Formula & Space group & Theory & Magnetic moment [μ_B/atom] \\
\hline
VTi$_7$Ba$_{31}$KN$_{32}$ & P1 & r²SCANh & 0.00 \\
ThSc$_2$CsAsTe$_3$ & P$\bar{3}$m1 & r2SCAN meta-GGA & 0.00 \\
Co$_{21}$Nb$_2$C$_6$ & Fm$\bar{3}$m & DFT (PBEsol) & 0.57 \\
Al$_4$RuCo$_3$ & Im$\bar{3}$m & r2SCAN meta-GGA & 0.00 \\